Computed values

WMoGeSi3 [Amm2] was studied in PET-OMat-S (machine-learned potential), where its frequency of the lowest Γ-point optical mode (negative values denote imaginary frequencies) equals 151.7 1/cm.
Within PET-OMAD-S (machine-learned potential), VMo3 [Cmmm] is found to have a frequency of the lowest Γ-point optical mode (negative values denote imaginary frequencies) of 115.1 1/cm.
Ga3PAsSb [Cm] was studied in PBE, where its frequency of the lowest Γ-point optical mode (negative values denote imaginary frequencies) equals 63.10 1/cm.
SbVTe4 [Pmn21] was studied in PET-OMAD-S (machine-learned potential), where its frequency of the lowest Γ-point optical mode (negative values denote imaginary frequencies) equals 18.51 1/cm.
Within MACE-MPA-0+D3(BJ) (machine-learned potential), BiSbI6 [P312] is found to have a frequency of the lowest Γ-point optical mode (negative values denote imaginary frequencies) of 32.40 1/cm.
Within MACE-MPA-0 (machine-learned potential), NiAuCu2In2 [P3m1] is found to have a frequency of the lowest Γ-point optical mode (negative values denote imaginary frequencies) of 57.30 1/cm.
GaAlSb2 [Pmc21] was studied in SevenNet-l3i5 (machine-learned potential), where its frequency of the lowest Γ-point optical mode (negative values denote imaginary frequencies) equals 43.46 1/cm.
BeGeAs2 [R3m] was studied in PBEsol, where its frequency of the lowest Γ-point optical mode (negative values denote imaginary frequencies) equals 70.01 1/cm.
InGaSSe [R3m] was studied in PET-OMat-S+D3(BJ) (machine-learned potential), where its frequency of the lowest Γ-point optical mode (negative values denote imaginary frequencies) equals 17.43 1/cm.
GeBiSbTe4 [R3m] was studied in rVV10, where its frequency of the lowest Γ-point optical mode (negative values denote imaginary frequencies) equals 34.42 1/cm.
Within PET-OMat-S (machine-learned potential), Sc5InN6 [C2/m] is found to have a frequency of the lowest Γ-point optical mode (negative values denote imaginary frequencies) of 121.2 1/cm.
Within MACE-MPA-0 (machine-learned potential), ZrTi2FeNi2 [P21/m] (remark: doubtful) is found to have a frequency of the lowest Γ-point optical mode (negative values denote imaginary frequencies) of 31.54 1/cm.
TiSnS4 [Imma] was studied in PBEsol, where its frequency of the lowest Γ-point optical mode (negative values denote imaginary frequencies) equals -152.9 1/cm.
Within PET-OMat-S+D3(BJ) (machine-learned potential), Ga4TeSe2S [P2/m] is found to have a frequency of the lowest Γ-point optical mode (negative values denote imaginary frequencies) of 15.84 1/cm.
Ga2AlPAs2 [P3m1] was studied in PET-OMAD-S+D3(BJ) (machine-learned potential), where its frequency of the lowest Γ-point optical mode (negative values denote imaginary frequencies) equals 51.67 1/cm.
Ge5SSe2Te2 [Cm] was studied in MACE-MPA-0 (machine-learned potential), where its frequency of the lowest Γ-point optical mode (negative values denote imaginary frequencies) equals 21.84 1/cm.
Ga2CO [R3m] was studied in MACE-MPA-0 (machine-learned potential), where its frequency of the lowest Γ-point optical mode (negative values denote imaginary frequencies) equals 102.2 1/cm.
MnPdNiAl [P4mm] was studied in PET-OMat-S (machine-learned potential), where its frequency of the lowest Γ-point optical mode (negative values denote imaginary frequencies) equals 124.8 1/cm.
Within PET-OMAD-S (machine-learned potential), Al5P2As3 [Cm] is found to have a frequency of the lowest Γ-point optical mode (negative values denote imaginary frequencies) of 78.48 1/cm.
Within PBEsol, Sb2SSeTe [P21/m] is found to have a frequency of the lowest Γ-point optical mode (negative values denote imaginary frequencies) of 49.14 1/cm.
Ti2Mo2CN [I-4m2] was studied in PET-OMAD-S (machine-learned potential), where its frequency of the lowest Γ-point optical mode (negative values denote imaginary frequencies) equals 135.4 1/cm.
InSbSeTe2 [R3m] was studied in PBE+D3(BJ), where its frequency of the lowest Γ-point optical mode (negative values denote imaginary frequencies) equals 43.59 1/cm.
W4Mo3 [I4/mmm] was studied in EAM (force field), where its frequency of the lowest Γ-point optical mode (negative values denote imaginary frequencies) equals 81.33 1/cm.
Within PET-OMat-S (machine-learned potential), InCu2Sb [P-6m2] is found to have a frequency of the lowest Γ-point optical mode (negative values denote imaginary frequencies) of 107.7 1/cm.
CoMnP2 [Pmn21] was studied in PET-OMat-S (machine-learned potential), where its frequency of the lowest Γ-point optical mode (negative values denote imaginary frequencies) equals 163.8 1/cm.
AgCuCl2 [P3m1] was studied in SevenNet-0 (machine-learned potential), where its frequency of the lowest Γ-point optical mode (negative values denote imaginary frequencies) equals 28.53 1/cm.
Within SevenNet-l3i5 (machine-learned potential), NiIn2 [I4/mcm] is found to have a frequency of the lowest Γ-point optical mode (negative values denote imaginary frequencies) of 77.47 1/cm.
IrPtGeSi [Pmc21] was studied in PBEsol, where its frequency of the lowest Γ-point optical mode (negative values denote imaginary frequencies) equals 53.93 1/cm.
Sn2GeSeTe2 [P3m1] was studied in PET-OMat-S (machine-learned potential), where its frequency of the lowest Γ-point optical mode (negative values denote imaginary frequencies) equals 43.39 1/cm.
Ni2GeSi [Pmm2] was studied in PBEsol, where its frequency of the lowest Γ-point optical mode (negative values denote imaginary frequencies) equals 146.6 1/cm.
Within MACE-MPA-0 (machine-learned potential), AuCu3Sn4 [P-3m1] is found to have a frequency of the lowest Γ-point optical mode (negative values denote imaginary frequencies) of 50.97 1/cm.
AgAlTe2 [P3m1] was studied in PBEsol, where its frequency of the lowest Γ-point optical mode (negative values denote imaginary frequencies) equals 25.68 1/cm.